PtBiTe [P213] / DFT (LDA) / density of states within about 0.4 eV of the Fermi level 0.458 states/eV per atom
LiBeAs [P4/nmm] / DFT (LDA) / energy of formation -0.51 eV per atom
LaCu2Si2 [I4/mmm], Ge substituting for Si, 1 in 10 / DFT-PBE / substitution energy 0.07 eV
wurtzite AlP [P63mc], (11-20) surface, 5.8 Å film / AM05 / calculated smallest direct gap 1.465 eV [experiment: bulk AlP (zincblende, F-43m): smallest direct gap 3.63 eV (4 K, optical)]